Simulation summary

| Formula | Case | Functional | Remark | Upper bound on log10(k∞/s⁻¹) at 200 °C | Upper bound on log10(k∞/s⁻¹) at 300 °C | Upper bound on log10(k∞/s⁻¹) at 400 °C |
|---|---|---|---|---|---|---|
| gas-phase reaction CrO2Et2 → CrO2Et + Et | - | a collision-limit estimate on r²SCAN-D4//PBE0-D3(BJ) | not checked against measurements | -1.2 | 2.5 | 5.1 |
| gas-phase reaction YCp2(NEt2) → YCp2 + NEt2 | - | a collision-limit estimate on CCSD(T)//PBE0-D3(BJ) | not checked against measurements; the program warned about an electronic state | -19.3 | -12.4 | -7.6 |
| gas-phase reaction Te(vinyl)2 → Te(vinyl) + vinyl | - | a collision-limit estimate on r²SCAN-D4//PBE0-D3(BJ) | not checked against measurements | -7.6 | -3.0 | 0.2 |
| gas-phase reaction LaCp2(OH) → LaCp2 + OH | - | a collision-limit estimate on PBE0-D3(BJ) | not checked against measurements | -38.9 | -29.3 | -22.5 |
| gas-phase reaction SnCl(NH2)3 → Sn(NH2)3 + Cl | - | a collision-limit estimate on r²SCAN-D4//PBE0-D3(BJ) | not checked against measurements | -24.0 | -16.9 | -11.9 |
| gas-phase reaction TeCl(NHMe) → TeCl + NHMe | - | a collision-limit estimate on PBE0-D3(BJ) | not checked against measurements; spin-orbit coupling is treated only roughly | -5.2 | -1.2 | 1.6 |
| gas-phase reaction TiCp2(OMe)2 → TiCp2(OMe) + OMe | - | a collision-limit estimate on ωB97M(2)//PBE0-D3(BJ) | not checked against measurements | -12.6 | -7.0 | -3.1 |
| the gas-phase reaction WMeF5 → WF5 + Me | - | a collision-limit estimate on CCSD(T)//PBE0-D3(BJ) | not checked against measurements | -3.1 | 0.6 | 3.3 |
| gas-phase reaction BHMe2 → BHMe + Me | - | a collision-limit estimate on PBE0-D3(BJ) | not checked against measurements | -29.0 | -20.8 | -14.9 |
| gas-phase reaction Cu(Me-amd) → Cu + Me-amd | Me-amd: N,N'-dimethylacetamidinato | a collision-limit estimate on r²SCAN-D4//PBE0-D3(BJ) | not checked against measurements | -11.0 | -6.2 | -2.8 |
| gas-phase reaction [Ca(OH)2]2 → 2 Ca(OH)2 | - | a collision-limit estimate on PBE0-D3(BJ) | not checked against measurements | -10.4 | -5.6 | -2.2 |
| gas-phase reaction MoF5(OtBu) → MoF5 + OtBu | - | a collision-limit estimate on PBE0-D3(BJ) | not checked against measurements | -10.3 | -5.1 | -1.4 |
| gas-phase reaction AlH3(PH3) → AlH3 + PH3 | - | a collision-limit estimate on r²SCAN-D4//PBE0-D3(BJ) | not checked against measurements | 9.0 | 10.2 | 11.0 |
| the gas-phase reaction Ba(NMe2)2 → Ba(NMe2) + NMe2 | - | a collision-limit estimate on ωB97M-V//PBE0-D3(BJ) | not checked against measurements | -10.2 | -5.1 | -1.5 |
| gas-phase reaction MnF → Mn + F | - | a collision-limit estimate on PBE0-D3(BJ) | not checked against measurements | -36.2 | -27.3 | -21.1 |
| the gas-phase reaction TaCl → Ta + Cl | - | a collision-limit estimate on PBE0-D3(BJ) | not checked against measurements; spin-orbit coupling is treated only roughly; a ground state's spin is unsure | -30.8 | -22.9 | -17.3 |
| gas-phase reaction SnCl(OH)3 → Sn(OH)3 + Cl | - | a collision-limit estimate on PBE0-D3(BJ) | not checked against measurements | -23.1 | -16.2 | -11.4 |
| gas-phase reaction Zn(CH2SiMe3)Cl → ZnCl + CH2SiMe3 | - | a collision-limit estimate on PBE0-D3(BJ) | not checked against measurements | -14.5 | -8.6 | -4.4 |
| gas-phase reaction Si(nBu)Cl3 → SiCl3 + nBu | - | a collision-limit estimate on r²SCAN-D4//PBE0-D3(BJ) | not checked against measurements | -17.8 | -11.1 | -6.4 |
| gas-phase reaction [Al(SH)3]2 → 2 Al(SH)3 | - | a collision-limit estimate on ωB97M-V//PBE0-D3(BJ) | not checked against measurements | 3.7 | 6.4 | 8.3 |
| gas-phase reaction Rh(hfac)(C2H4)2 → Rh(hfac)(C2H4) + C2H4 | hfac: hexafluoroacetylacetonato | a collision-limit estimate on ωB97M(2)//PBE0-D3(BJ) | not checked against measurements | -1.8 | 1.8 | 4.4 |
| gas-phase reaction W(NtBu)2H2 → W(NtBu)2H + H | - | a collision-limit estimate on ωB97M-V//PBE0-D3(BJ) | not checked against measurements | -20.3 | -13.8 | -9.2 |
| the gas-phase reaction TiI → Ti + I | - | a collision-limit estimate on PBE0-D3(BJ) | not checked against measurements; a ground state's spin is unsure | -21.0 | -14.8 | -10.5 |
| gas-phase reaction PH2(OiPr) → PH2 + OiPr | - | a collision-limit estimate on ωB97M-V//PBE0-D3(BJ) | not checked against measurements | -18.6 | -12.1 | -7.5 |